Simulation summary

According to r2SCAN molecular dynamics, the recoil ejection of SiF from the surface of β-Si3N4(0001) with a density of 6.0 nm⁻² F and 6.0 nm⁻² NH (kick 50° from the outward normal at a random open azimuth to the group SiF as a whole, which has 3 Si-N bonds to the surface and whose Si lies 1.28 Å below the highest atom, 1.50 nm² cell at 0 K, one trajectory after a recoil of 27.73 eV) has a highest force resisting detachment of SiF from the surface of 5.98 eV/Å, an outward z-displacement of SiF at the point of maximum force of 0.86 Å, an ejection angle from the surface normal as the SiF clears the surface of 61 degrees, an in-plane translational energy of SiF on leaving the surface of 4.95 eV, a rotation-vibration kinetic energy of the SiF fragment as it breaks free of the surface of 1.25 eV and a kinetic energy in the slab upon escape of the SiF species of 3.75 eV.